Simulation summary

crystal, symmetry, case, functional, remark, isotropic ²⁹Si hyperfine parameter A_iso [MHz], anisotropic ²⁹Si hyperfine constant b (A∥ = a + 2b) [MHz]
diamond cubic Si, Fd-3m, "In on Si's site next to interstitial C, charge 0, spin 1/2, about Cs symmetry, nucleus: Si with 1 C at 1.83 Å, 3 Si at 2.33 to 2.48 Å and 1 In at 2.74 Å, 1.83 Å from the atom with the most spin", PBEsol on HSE06 geometries, "sensitive to the k-mesh; rough, as it's sensitive to the k-mesh; the isotropic part lacks core polarization", 13.4, 0.09
4H-carborundum, -, "Ni atom occupying a Si lattice site, 4H polytype, charge 0, spin 1, on the hexagonal site of Si, about Cs symmetry, nucleus: Si with 4 C at 1.88 to 1.89 Å, 3.1 Å from the atom with the most spin, mean of 2 alike", PBEsol on HSE06 geometries, the isotropic part lacks core polarization, -6.09, -0.83